Simulation summary

BiCs3O4 (P-1) by r²SCAN -> distance between the nearest bismuth and oxygen atoms 2.03 angstrom, distance between the nearest cesium and oxygen atoms 2.91 angstrom
ReRb2O2F4 (Cmc2_1) by r²SCAN -> distance between the nearest rhenium and oxygen atoms 1.73 angstrom, distance between the nearest rhenium and fluorine atoms 1.92 angstrom, distance between the nearest rubidium and fluorine atoms 2.82 angstrom
Pd2Ni3Ti4 (C2/m) by r²SCAN -> nearest-neighbour Ni–Ni distance 2.52 angstrom, distance between the nearest titanium and nickel atoms 2.52 angstrom, distance between the nearest titanium and palladium atoms 2.62 angstrom
CuYSrS3 (Pnma) by r²SCAN -> distance between the nearest copper and sulfur atoms 2.32 angstrom, distance between the nearest yttrium and sulfur atoms 2.72 angstrom, distance between the nearest strontium and sulfur atoms 3.00 angstrom
Nb3Ti2Si4 (P2_1/c) by r²SCAN -> nearest-neighbour Si–Si distance 2.38 angstrom, distance between the nearest niobium and silicon atoms 2.51 angstrom, distance between the nearest titanium and silicon atoms 2.65 angstrom
Pd2RuSc3Ge3 (Amm2) by r²SCAN -> distance between the nearest ruthenium and germanium atoms 2.49 angstrom, distance between the nearest palladium and germanium atoms 2.57 angstrom, distance between the nearest scandium and germanium atoms 2.77 angstrom
C28H24N6NiO4S4 (P-1) by r2SCAN+rVV10 -> distance between the nearest nickel and sulfur atoms 2.14 angstrom
VBAsO (P4/nmm) by r²SCAN -> distance between the nearest vanadium and oxygen atoms 1.99 angstrom, distance between the nearest boron and arsenic atoms 2.18 angstrom